Pb<sub>3</sub>BeS<sub>4</sub> (space group #215), on the lattice of BeCd3S4 | TPSS | mean density of states in a window of roughly ±0.2 eV centred on E<sub>F</sub>: 0.250 states/eV per atom
Ru<sub>3</sub>Si (space group #225) | DFT (PBEsol) | mean density of states in a window of roughly ±0.2 eV centred on E<sub>F</sub>: 1.362 states/eV per atom | Fermi velocity averaged over the Fermi surface: 2.406 10⁵ m/s | spin polarisation of the electronic states near the Fermi level: 7.28 % | highest spin moment of any atom: 0.935 μ_B
HfSi<sub>2</sub>C<sub>3</sub> (space group #156) | rev-vdW-DF2 | mean density of states in a window of roughly ±0.2 eV centred on E<sub>F</sub>: 0.431 states/eV per atom
AgPt<sub>2</sub>Ni<sub>3</sub> (space group #8) | DFT (r2SCAN) | mean density of states in a window of roughly ±0.2 eV centred on E<sub>F</sub>: 0.832 states/eV per atom | spin polarisation of the electronic states near the Fermi level: -64.00 % | highest spin moment of any atom: 0.929 μ_B
simple cubic elemental silicon | DFT (PBEsol) | mean density of states in a window of roughly ±0.2 eV centred on E<sub>F</sub>: 0.421 states/eV per atom | Hill-averaged shear modulus G<sub>H</sub>: 23.41 GPa | Young's modulus (Voigt–Reuss–Hill average): 65.42 GPa | elastic stiffness coefficient c<sub>11</sub>: 203.9 GPa | elastic stiffness coefficient c<sub>12</sub>: 57.18 GPa | elastic stiffness coefficient c<sub>44</sub>: 8.12 GPa [lab value: Si (Fd-3m): shear modulus = 66.7 GPa (298 K, Voigt-Reuss-Hill average); Si (phase not stated): Young's modulus = 160 GPa (membrane material)]
Cd<sub>4</sub>Co<sub>3</sub>Fe (space group #123) | DFT (PBEsol) | mean density of states in a window of roughly ±0.2 eV centred on E<sub>F</sub>: 1.605 states/eV per atom | spin polarisation of the electronic states near the Fermi level: -80.02 % | highest spin moment of any atom: 2.594 μ_B
Al<sub>3</sub>Ag<sub>3</sub>Co<sub>2</sub> (space group #123) | vdW-DF-cx | mean density of states in a window of roughly ±0.2 eV centred on E<sub>F</sub>: 0.505 states/eV per atom | spin polarisation of the electronic states near the Fermi level: 5.24 % | highest spin moment of any atom: 0.395 μ_B
GaZnCd<sub>4</sub>N<sub>2</sub> (space group #187), on the lattice of Co4ZnGaN2 | MS0 | mean density of states in a window of roughly ±0.2 eV centred on E<sub>F</sub>: 0.381 states/eV per atom